| formula | space group | case | theory | remark | result |
|---|---|---|---|---|---|
| amorphous oxide with a metal composition of In:Ga:Zn = 3:2:1 | - | O atom (bonded to 2 In, 1 Ga and 1 Zn at 1.98 to 2.16 Å), pristine structure from quench run 6 | r2SCAN with semicore states | such values missed their lab check; a learned potential made the glass; the sign means little, as η is near 1 | quadrupole coupling C_Q of ¹⁷O 1.72 MHz |
| monoclinic HfO2 | P21/c | interstitial Fe, charge +2, 2 unpaired electrons, no free-carrier scattering, 1e20 defects/cm³, averaged over directions | PBEsol (partly with r2SCAN force constants) + T-matrix and Boltzmann transport | the same calculation in r2SCAN missed its lab check on dopants that give free carriers; the defect's scattering is probably a little low; leaves out scattering by the defect's spin or reorientation; the host's anharmonic force constants fit less well than usual; sensitive to a small gap between the defect's levels | lattice thermal conductivity at 200 K 16.2 W/(m K); lattice thermal conductivity at 400 K 8.31 W/(m K); lattice thermal conductivity at 600 K 5.80 W/(m K) |
| hexagonal zinc sulfide | P6_3mc | wurtzite phase, under uniaxial tensile stress in the [10-10] direction | DFT (r2SCAN) | - | lowest phonon frequency (over a small supercell's wavevectors without the translations, negative if imaginary, at 15% tensile strain) 1.66 THz |
| β-Si3N4(0001) carrying 6.0 nm⁻² F and 6.0 nm⁻² NH | - | one impact of a neutral 25 eV Ar atom, normally incident, aimed 0.15 Å from H at height 0.7 Å and 0.52 Å from N at depth 0.2 Å, substrate temperature 0 K, depths relative to the highest substrate atom, negative above it | r2SCAN molecular dynamics | the slab is thin for this impact; one trajectory, not a mean | depth of the projectile (at 1.2 fs) -3.64 Å; depth of the projectile (at 7.1 fs) -2.99 Å; depth of the projectile (at 13 fs) -2.34 Å; depth of the projectile (at 19 fs) -1.73 Å; depth of the projectile (at 26.7 fs) -1.12 Å; depth of the projectile (at 27.6 fs) -1.06 Å |